formula	space group	system	method	energy of substitution [eV]
Na2Ge3P3	P-1	Ba substituting for Na (12-fold site), 1 in 8	GGA-PBEsol	-0.59